Calculated properties

Q: What does DFT (r2SCAN) give for CsLi2Sb [Fm-3m]?
A: The hole effective mass (harmonic mean over directions) is 0.259 m0.

Q: What does DFT-PBEsol give for Cd2HgZnTe4 [R3m] (remark: doubtful: the gap is so narrow that the bands may be inverted)?
A: The hole effective mass (harmonic mean over directions) is 0.062 m0.

Task: estimate the r2SCAN+D3(BJ)-ATM result for the yttrium copper selenide YCuSe$_2$ [C2/m].
Answer: hole effective mass (harmonic mean over directions) 0.479 m0

Q: What does r2SCAN+rVV10 give for PtS$_6$F$_2$ [C2/m]?
A: The hole effective mass (harmonic mean over directions) is 1.063 m0.

Task: estimate the DFT-PBEsol result for Ra$_2$AsI [R$\bar{3}$m] (remark: doubtful).
Answer: hole effective mass (harmonic mean over directions) 1.120 m0

Q: What does PBEsol+SOC give for the sodium iridium telluride NaIrTe$_2$ [P$\bar{3}$m1]?
A: The hole effective mass (harmonic mean over directions) is 0.683 m0.

Q: What does DFT (r2SCAN) give for MgCd3SeTeS2 [Amm2]?
A: The hole effective mass (harmonic mean over directions) is 0.409 m0, the maximum zone-centre vibrational frequency of the computational cell is 337.4 cm⁻¹ and the E$_{mix}$ (ref. MgCd$_3$SeTe$_3$ and MgCd$_3$SeS$_3$, both Amm2) is 28.05 meV atom⁻¹.

Task: estimate the DFT (r2SCAN) result for the cesium potassium gold arsenide CsKAuAs [Ama2] (remark: doubtful).
Answer: hole effective mass (harmonic mean over directions) 2.952 m0

Q: What does DFT-PBEsol give for Na$_2$InAsIBr$_5$ [P1]?
A: The hole effective mass (harmonic mean over directions) is 0.247 m0, the G$_{Hill}$ is 6.27 GPa, the Young's modulus (Voigt–Reuss–Hill average) is 16.86 GPa, the VRH Poisson's ratio is 0.344 and the polycrystalline longitudinal sound velocity is 2.584 km s⁻¹.

Q: What does rMS-RPBEl give for the yttrium scandium aluminum nitride YSc$_2$Al$_3$N$_6$ [P$\bar{3}$m1]?
A: The hole effective mass (harmonic mean over directions) is 0.429 m0.

Q: What does DFT (r2SCAN) give for SrMg2TeO6 [R-3] (remark: doubtful)?
A: The hole effective mass (harmonic mean over directions) is 2.580 m0.

Q: What does DFT (r2SCAN) give for MgSnPAs [Cc]?
A: The hole effective mass (harmonic mean over directions) is 0.255 m0 and the maximum zone-centre vibrational frequency of the computational cell is 351.7 cm⁻¹.

Q: What does HISS give for Cd$_2$Si$_2$AsN$_3$ [C2]?
A: The hole effective mass (harmonic mean over directions) is 0.651 m0.

Task: estimate the DFT (r2SCAN) result for In$_5$GaNP$_4$As [R3].
Answer: hole effective mass (harmonic mean over directions) 0.149 m0, maximum zone-centre vibrational frequency of the computational cell 479.6 cm⁻¹ and E$_{mix}$ (ref. In$_6$NP$_4$As and Ga$_6$NP$_4$As, both R3) -16.93 meV atom⁻¹

Q: What does DFT-PBEsol give for Zn$_4$SeSPo$_2$ [I$\bar{4}$]?
A: The hole effective mass (harmonic mean over directions) is 0.092 m0, the G$_{Hill}$ is 24.17 GPa, the Young's modulus (Voigt–Reuss–Hill average) is 63.23 GPa, the elastic tensor component C$_{11}$ is 75.68 GPa and the elastic tensor component C$_{12}$ is 43.70 GPa.

Q: What does DFT-PBEsol give for the gold aluminum sulfide AuAlS$_2$ [R$\bar{3}$m]?
A: The hole effective mass (harmonic mean over directions) is 0.602 m0, the G$_{Hill}$ is 30.51 GPa, the Young's modulus (Voigt–Reuss–Hill average) is 81.88 GPa, the elastic tensor component C$_{11}$ is 113.9 GPa and the elastic tensor component C$_{12}$ is 38.81 GPa.

Task: estimate the LDA+U result for the lanthanum hafnium oxide La$_2$Hf$_2$O$_7$ [C2/m] (remark: doubtful).
Answer: hole effective mass (harmonic mean over directions) 1.611 m0

Q: What does HISS give for MgPbSSe [C2/m]?
A: The hole effective mass (harmonic mean over directions) is 0.517 m0, the G$_{Hill}$ is 29.44 GPa, the Young's modulus (Voigt–Reuss–Hill average) is 76.33 GPa, the VRH Poisson's ratio is 0.297, the polycrystalline longitudinal sound velocity is 4.076 km s⁻¹ and the transverse elastic wave velocity in the polycrystal is 2.192 km s⁻¹.

Task: estimate the TPSS result for the silver aluminum telluride AgAlTe$_2$ [P4$_2$/m].
Answer: hole effective mass (harmonic mean over directions) 0.732 m0

Task: estimate the DFT (r2SCAN) result for CaZnO2 [Pnma] (remark: doubtful).
Answer: hole effective mass (harmonic mean over directions) 1.337 m0

Q: What does vdW-DF3-opt2 give for Mg$_2$Be$_4$S$_3$Se$_3$ [P3m1]?
A: The hole effective mass (harmonic mean over directions) is 0.547 m0.

Q: What does DFT (r2SCAN) give for the lead cadmium selenide PbCdSe$_2$ [P$\bar{4}$m2] (remark: doubtful)?
A: The hole effective mass (harmonic mean over directions) is 0.762 m0.

Q: What does mBEEF give for Rb$_2$ZrClI$_5$ [I4mm] (remark: doubtful)?
A: The hole effective mass (harmonic mean over directions) is 0.898 m0.

Task: estimate the OFR2 result for Be$_2$Zn$_3$SSe$_4$ [R3m].
Answer: hole effective mass (harmonic mean over directions) 0.415 m0